DFT results

In4NPAs2 (P1), neutral N vacancy, 32-atom cell, from the pure elements | PBE+D3 (remark: doubtful: it includes the strain energy of another functional's geometry) | formation enthalpy: 0.37 eV
B11 CuTi, (100) face, 9.4-Å-thick slab | PBE | mean nearest-neighbor separation: 2.581 Å | distance between the top and bottom atomic planes of the slab: 7.736 Å | shortest interatomic distance d_min: 2.547 Å
ScPb2TaO6 (Amm2), In substituting for Pb, 1 in 6 | PBE | energy of substitution: 1.14 eV
LiSrAl3P4 (P-43m) | HSE06@PBE | theoretical bandgap energy: 2.18 eV
ZrN (No. 194), (10-10) face, 8.2-Å-thick slab | r2SCAN | workfunction: 3.61 eV; vs experiment: ZrN (Fm-3m): work function 3.9 eV
PbS, sheet | r2SCAN | E_vac − E_VBM: 4.64 eV
InGa2As3 (I-4m2), (100) surface, 4.2 Å film | r2SCAN | E_vac − E_CBM: 3.80 eV
ordered Hf0.5Ti0.5O2 (No. 11) | HSEsol | theoretical bandgap energy: 5.10 eV; vs experiment: Hf0.5Ti0.5O2 (orthorhombic, Pbcn): optical gap 3.42 eV (film, annealed, indirect allowed transition, XPS Hf:Ti 0.38:0.62, optical absorption)
AlInO3 (No. 194), V(In)^0, vs. pure elements, 30 atoms/cell | MACE-MPA-0+D3(BJ) (machine-learned potential) | formation enthalpy: 8.08 eV
zinc-blende AlAs (No. 216), (110) face, 6.0-Å-thick slab | r2SCAN | surface energy γ: 0.91 J m-2
C15b AuBe5, Si(Be) (6-fold site), doped with 5% silicon | PBEsol | electronic DOS in a window of about ±0.4 eV centered on the Fermi energy: 0.174 states/eV per atom
PtRhO4 (No. 65), V(Rh)^0, vs. pure elements, 24 atoms/cell | SevenNet-l3i5 (machine-learned potential) | formation enthalpy: 4.80 eV
AlGaInAs3 (No. 44) | PBE | average volume per atom: 25.5 Å^3/atom
Zn2CdHg3Te6 (Cm), (010) surface, 20.1 Å film | PBEsol | E_vac − E_VBM: 4.97 eV
WHfN (No. 157) | rev-vdW-DF2 | electronic DOS in a window of about ±0.4 eV centered on the Fermi energy: 0.310 states/eV per atom
SnGeBiSb3Se8, sheet | r2SCAN (remark: doubtful) | E_vac − E_VBM: 5.61 eV
Al3P2As (No. 44), (010) face, 5.9-Å-thick slab | PBEsol | E_vac − E_VBM: 5.36 eV
Ni4Pd (No. 166) | MEAM (force field) | C44: 68.15 GPa | νH: 0.316 | longitudinal acoustic velocity (polycrystalline average): 5.541 km/s | transverse wave speed cT in a polycrystalline solid: 2.873 km/s | Debye temperature ΘD from the average sound velocity: 419.2 K
InScYN3 (No. 44) | PBEsol | cell length a: 3.305 Å | unit cell dimension b: 4.686 Å | unit-cell edge length c: 9.806 Å | D_calc: 6.358 g/cm³ | mean nearest-neighbor separation: 2.282 Å | shortest interatomic distance d_min: 2.241 Å
TiO2 (No. 62), (010) face, 5.5-Å-thick slab | HSE06 | E_vac − E_VBM: 8.94 eV; vs experiment: TiO2 (anatase, I41/amd): ionisation energy 7.3 eV (valence band maximum relative to vacuum)
Hf3C2N, (001) film, about 14 Å thick, with P for the outermost C | PBEsol | mean nearest-neighbor separation: 2.242 Å | z_max − z_min of the atomic positions: 12.79 Å | shortest interatomic distance between a substituted site and the remainder of the film: 2.439 Å
Hf2MgN3I (No. 123), (110) face, 6.7-Å-thick slab | PBE | E_vac − E_VBM: 4.85 eV
AuTeI (No. 14), (001) face, 14.3-Å-thick slab | r2SCAN | E_vac − E_CBM: 5.01 eV
MoSeTe (No. 8), freestanding sheet, N = 3 layers | LDA (remark: doubtful: it includes the strain energy of another functional's geometry) | energy of cleavage: 0.20 J m-2